Computed values

crystal, symmetry, system, functional, net spin within the atom's Voronoi cell [electrons]
monoclinic hafnium oxide, P2₁/c, "W_Hf-Oᵢ, charge -1, spin 1/2, about C1 symmetry, nucleus: W with 8 O at 1.96 to 2.33 Å, part of the defect and with the most spin", PBEsol on HSE06 geometries, 0.704